Simulation summary

We ran PBEsol on CuScSe2 in P3m1, trigonal and found that its atomic volume is 20 Å^3/atom. When GaAlSe2 in P-6m2 (-1% biaxial strain in the (0001) plane) is calculated with HSE06+D3, the lattice parameter along the a axis is 3.712 Å, the unit-cell edge length c is 16.67 Å, the ρ_calc is 4.252 g/cc, the nearest-neighbor distance averaged over all atoms is 2.439 Å, the distance from aluminum to the closest atom in its first coordination shell is 2.434 Å and the maximum first-shell bond length around aluminum is 2.572 Å. When Hf4Se5S3 in Pm is calculated with r2SCAN+rVV10, the atomic volume is 25 Å^3/atom. We ran HSE06 on AsGePSnZn in P1, triclinic (+2% (001) biaxial strain) and found that its computed band gap is 0.5 eV. When LaO4Sr in Cm, monoclinic is calculated with N12, the DOS within ~0.4 eV of E_F is 1.067 states/eV per atom. We ran PET-OMat-S (machine-learned potential) on AlCNNb in P4/mmm, tetragonal and found that its G_H is 125.5 GPa, its Young's modulus (Voigt–Reuss–Hill average) is 321.4 GPa, its second-order elastic constant C11 is 471.2 GPa, its second-order elastic constant C12 is 110.5 GPa, its second-order elastic constant C13 is 158.4 GPa and its second-order elastic constant C33 is 397.1 GPa. We ran MACE-MPA-0 (machine-learned potential) on Mg4NiSc5 in P4/mmm, tetragonal and found that its atomic volume is 22 Å^3/atom. We ran r2SCAN+D4 on C6H5IN2 in P-1 and found that its formation energy per atom is 0.0 eV atom⁻¹. When LiMnPd2 in Fm-3m, cubic is calculated with PBEsol, the net spin moment is 1.1 μB per atom. We ran r2SCAN on CuIr2Zr3 in Cmmm, orthorhombic (-4.5% axial strain in the [001] direction) (remark: doubtful) and found that its total energy per atom referenced to zero strain is 11.16 meV/atom. When AgCl6RbSi in P312, trigonal (2 GPa) is calculated with HSE06, the volume strain ε_V is -10.69 %. When HfPbSe3 in Pm-3m, cubic is calculated with MS2 (remark: doubtful: the gap is so narrow that the bands may be inverted), the directionally averaged hole effective mass (harmonic mean) is 0.621 m_0. When Al4NiPt2 in R-3m, rhombohedral is calculated with LAK, the DOS within ~0.2 eV of E_F is 0.404 states/eV per atom. We ran rSCAN on C5Si2TiW2 in P3m1, trigonal (remark: doubtful: the average over energy may be far from the value at the Fermi level itself, and can even change the other way) and found that its DOS within ~0.2 eV of E_F is 0.461 states/eV per atom. When Mg2AlTaO6 in R3 is calculated with MACE-MPA-0 (machine-learned potential), the atomic volume is 10 Å^3/atom. When Mg4AlGaO7 in P63/mmc is calculated with SevenNet-0 (machine-learned potential), the bulk modulus B_0 is 141 GPa. We ran TPSSh on alpha-AgGaO2 in R-3m, rhombohedral and found that its computed band gap is 1.5 eV. When it is measured, the band gap is 2.38 eV (α, delafossite). When Cl3Cs2I3Ti in Fmm2, orthorhombic is calculated with r2SCAN (remark: doubtful), the conduction-band effective mass is 2.09 m_0. We ran PET-MAD-S 1.6+D3(BJ) (machine-learned potential) on NaHgPS4 in I-4 (remark: without LO-TO splitting) and found that its maximum zone-center phonon frequency (no LO-TO splitting) is 534 1/cm. When Al4As3CdSbSe in Pm, monoclinic is calculated with mBEEF, the conduction-band effective mass is 0.14 m_0. When C3Si in Pmma (+4.5% biaxial strain in the (001) plane) is calculated with rSCAN, the computed band gap is 0.9 eV. We ran r2SCAN on KNa2O4P in I-42m, tetragonal and found that its formation energy per atom is -2.4 eV atom⁻¹. When HfO6Pd2 in P-31m, trigonal is calculated with MACE-MPA-0+D3(BJ) (machine-learned potential), the formation energy per atom is -1.5 eV atom⁻¹. We ran BEEF-vdW on Ru9Ir in P-6m2 and found that its atomic volume is 14 Å^3/atom.